First-principles data

r2SCAN meta-GGA run on Bi2Cu2O2SeS [P4mm] finished: elastic tensor component C11 = 160 GPa, elastic tensor component C12 = 65.8 GPa, elastic tensor component C13 = 62.7 GPa, elastic tensor component C33 = 109 GPa, elastic tensor component C44 = 28.1 GPa, elastic tensor component C66 = 46.4 GPa
r2SCAN meta-GGA run on Sc3AsS2 [Immm] finished: Tc using a Morel–Anderson pseudopotential μ* of 0.10 = 1.3 K, Tc using a Morel–Anderson pseudopotential μ* of 0.16 = 0.23 K
r²SCAN+rVV10 and r²SCAN run on InGeSe [R-3m] finished: electron Fröhlich coupling constant = 0.102, electron-polaron binding energy Eb = 2.5 meV, electron-polaron mass m_pol = 0.059 mₑ, hole polaron coupling constant (Froehlich alpha) = 0.238, hole polaron binding energy = 5.7 meV, effective longitudinal optical phonon frequency = 24 meV
r²SCAN+U run on Co10Ge3O16 [R-3m], for T = 300 K finished: frequency ω at which the normalized cumulative κL of 100 nm grains reaches 50% = 91 1/cm, frequency ω at which the normalized cumulative κL of 100 nm grains reaches 90% = 197 1/cm
r2SCAN meta-GGA run on Y2Te4O11 [C2/c], for T = 600 K finished: median group speed of heat-carrying modes in the direction of best heat conduction = 2.1 km s⁻¹, median lifetime of heat-carrying phonons along the direction of highest thermal conductivity = 4.5 ps
r²SCAN+U and HSE06 run on SnMoO4 [I41md] finished: largest thickness-shear coupling k² = 1.5 %, maximum effective transverse piezoelectric coefficient e31,f = 0.65 C/m², highest figure of merit for piezoelectric energy harvesting = 2.6 GPa
r2SCAN meta-GGA run on Ca3PtO6 [R-3], for T = 600 K (remark: metallic, and in good metals electrons carry most of the heat; the lattice part leaves out scattering by electrons, so may be too high) finished: single-grain lattice thermal conductivity κl (a axis, 100 nm grain) = 2.6 W/m·K, lattice thermal conductivity κL of an individual 100 nm crystallite along the b axis = 2.6 W/m·K, κL along c in a single 100 nm grain = 2.3 W/m·K
r²SCAN with spin–orbit coupling run on Tl2CdGeTe4 [I-42m], electrons (remark: The undoped crystal's own electrons and holes change the coefficient by 10 μV/K or more up to 10¹⁸ per cm³ at 600 K and up to 10¹⁹ at 900 K, and the second set's often at heavier doping and lower temperature too. Those values hang on the gap, and on giving electrons and holes the same relaxation time. r2SCAN usually makes a gap too narrow. HSE06 gives these bands a gap of 0.59 eV) finished: Seebeck coefficient (1e+18 cm⁻³ doping, 300 K) = -472 μV K⁻¹, Seebeck coefficient (1e+19 cm⁻³ doping, 300 K) = -279 μV K⁻¹, Seebeck coefficient (1e+20 cm⁻³ doping, 300 K) = -120 μV K⁻¹, Seebeck coefficient (1e+21 cm⁻³ doping, 300 K) = -35 μV K⁻¹